Computed values

gamma-tin nitride
functional: r2SCAN+rVV10
interband spacing to the next-higher band at the electron band edge: 1.31 eV
minimum splitting between the top two valence bands near the VBM: 0.00 eV
hole effective mass in the lightest direction: 2.30 mₑ
mh* along the heaviest direction: 2.30 mₑ
abs(Ev↑ − Ev↓): 0.00 eV
splitting between the top two valence bands at the VBM: 0.00 eV

La₃SnO₆ (space group R3̄), sodium interstitial defect
functional: the study of a defect (r2SCAN, against HSE06's band edges)
E_form (mid-gap Fermi level, growth conditions favoring the defect): 1.11 eV
interstitial formation energy at mid-gap (elemental reference): 0.03 eV

Ba₄Sb₄S₁₁ (space group Pnnm)
functional: PBE0
electronic band gap at the PBE0 level: 2.74 eV

Sr₃Ga₃Ge₂SbO₁₄ (space group P321)
functional: HSE06
computed band gap: 5.06 eV

Dy₃CoO₆ (space group Cmc2₁)
functional: r²SCAN
remark: 4f levels left out
computed band gap: 0.94 eV

Ag₈InAl₇Te₁₆ (space group I4̄)
functional: HSEsol
computed band gap: 1.90 eV

Au₇Zn (space group C2/m)
functional: r2SCAN+rVV10
volume per atom: 16.8 Å³ per atom

Cu₄CdZnSn₂S₈ (space group P4̄2m), (110) facet
functional: r²SCAN
remark: may be polar
surface formation energy: 0.50 J/m2

In₃SbSe₂ (space group I4/mmm)
functional: r2SCAN+rVV10
formation energy from the elements: -0.44 eV atom⁻¹

In2AsTe (space group P4/mmm)
functional: r²SCAN
volume per atom: 26.4 Å³ per atom

MgZn3O4 (space group Pmn21), (210) surface, slab: large
functional: the study of adsorption in HSE06 (starting from r2SCAN's structures)
CO adsorption energy (HSE06): -0.45 eV

YAl3N4 (space group Cm), interstitial Au
functional: r²SCAN
remark: with the framework broken
binding energy Eb of one inserted Au atom: -3.72 eV

NaCaAlF₆ (space group P3̄1c)
functional: r²SCAN
computed band gap: 8.18 eV

TaMoC (space group C2/m), interstitial S
functional: r²SCAN
relaxation volume of one S interstitial: 14.2 Å³
change in the cell's net magnetic moment due to a single sulfur interstitial: 0.00 Bohr magnetons

GdO(NO₃) (gadolinium oxynitrate) (space group Aem2)
functional: HSE06
computed band gap: 4.71 eV

beta′-molybdenum trioxide (space group P2₁/c)
functional: PBEsol with ACBN0's U's
mean Hubbard parameter U for the p states of the most electronegative anion (ACBN0): 7.9 eV